First-principles data

r2SCAN+rVV10 run on Rb2CuP (Cmcm) finished: electron mass (along c) = 0.30 m_e, electron mass (along b) = 0.57 m_e, electron mass (along a) = 0.61 m_e
r2SCAN run on Cs2TeF7 (C2/c, No. 15) finished: electron mass (along b) = 7.8 m_e, electron mass (at 11° from a) = 13 m_e, electron mass (at 11° from the normal to the ab plane) = 26 m_e
r2SCAN+rVV10 run on C6H6N4NiS2 (P212121) finished: electron mass (along c) = 24 m_e, electron mass (along a) = 35 m_e
r2SCAN+rVV10 run on calcium cerium thorium arsenide Ca3Ce2ThAs6 (C2/m, No. 12) finished: electron mass (at 9° from the normal to the ab plane) = 46 m_e
r2SCAN+U run on lanthanum cobalt protactinium oxide LaCo2PaO6 (R-3, No. 148) finished: electron mass (in the ab plane) = 5.7 m_e
r2SCAN run on calcium beryllium fluoride CaBeF4 (I41/a, No. 88) finished: electron mass (in the ab plane) = 0.56 m_e, electron mass (along c) = 0.61 m_e
r2SCAN+rVV10 run on cesium thallium tin fluoride CsTlSn2F6 (Amm2, No. 38) finished: electron mass (along a) = 0.65 m_e, electron mass (along c) = 0.85 m_e, electron mass (along b) = 1.5 m_e
r2SCAN+rVV10 run on Ca4SbBr5 (C2/m, No. 12) finished: electron mass (along b) = 0.28 m_e, electron mass (along c) = 0.41 m_e, electron mass (normal to the bc plane) = 9.5 m_e
r2SCAN+rVV10 run on SrAg2MgCl6 (R3) finished: electron mass (in the ab plane) = 0.39 m_e, electron mass (along c) = 0.41 m_e
r2SCAN run on RaGa2SiS6 (P1, No. 1) finished: electron mass (at 16° from the normal to the ac plane) = 0.29 m_e, electron mass (at 19° from c) = 0.79 m_e, electron mass (at 19° from the normal to the bc plane) = 0.94 m_e
r2SCAN run on Cs3Rb3Zn2O5 (Cm) finished: electron mass (at 6° from [101]) = 0.38 m_e, electron mass (along b) = 0.41 m_e, electron mass (at 5° from [10−1]) = 0.48 m_e
r2SCAN+U run on yttrium vanadium oxide Y2V3O9 (P21, No. 4) finished: electron mass (along c) = 3.1 m_e, electron mass (along b) = 27 m_e